Simulation summary

tetragonal Y2Rh4Ge3Sb (#115) / r2SCAN / resistivity times mean free path along worst axis: 34.9 ×10⁻¹⁶ Ω m²
hexagonal CaPt2B (calcium platinum boride) (#180) / r2SCAN / reflectance (450 nm): 48 % / reflectance (550 nm): 52 % / reflectance (633 nm): 54 % / reflectance (650 nm): 53 %
monoclinic Ta2WS6 (tantalum tungsten sulfide) (#12) / r²SCAN+rVV10 / interband ε2 (0.5 eV): 10 / interband ε2 (0.75 eV): 4.9 / interband ε2 (1 eV): 5.8 / interband ε2 (1.25 eV): 6.7 / interband ε2 (1.5 eV): 7.5 / interband ε2 (2 eV): 12
monoclinic SnGeOF2 (#12) / r²SCAN+rVV10 / elastic constant (C46): 2.4 GPa
Sr3Rh3Si2 (Pnma) / r2SCAN / resistivity times mean free path along worst axis: 63.2 ×10⁻¹⁶ Ω m²
Sr5N2S2 (C2/m) / r²SCAN+rVV10 / electron density of states mass: 0.33 m_e / effective density of conduction states at 300 K: 4.8e+18 per cm³ / distance to the next conduction band: 1.23 eV / hole mass: 2.6 m_e / hole density of states mass: 2.9 m_e / effective density of valence states at 300 K: 1.3e+20 per cm³
HfGa2Al8 (Immm) / r2SCAN / colour CIELAB (L*): 86 / colour CIELAB (a*): 0.00 / colour CIELAB (b*): 1 / colour CIELAB (C*): 1
K5AgCl6 (C2/m) / r²SCAN+rVV10 / electrons per atom (filled shells, K 3p): 6.0 / band centre from the valence band top (filled shells, K 3p): -11.97 eV / electrons per atom (filled shells, Ag 4d): 10 / band centre from the valence band top (filled shells, Ag 4d): -1.22 eV / electrons per atom (filled shells, Cl 3p): 5.8 / band centre from the valence band top (filled shells, Cl 3p): -1.79 eV
orthorhombic intermetallic Sc3MgPt2 (#26) / r2SCAN / volume: 20.0 Å³/atom
HfZrZn2 (P4/mmm) / r2SCAN / volume: 18.0 Å³/atom
monoclinic Cs3U2Ge2O11 (#14) / r²SCAN+U / distance to the next valence band of its spin: 0.00 eV / distance to the valence top of the other spin: 1.13 eV
triclinic Sn2P2O7 / r²SCAN shifted to the HSE06 gap / refractive index at long wavelengths: 1.80 / electronic permittivity: 3.24 / refractive index at 589 nm: 1.84 / birefringence at long wavelengths: 0.048 / birefringence at 589 nm: 0.056 / Abbe number: 29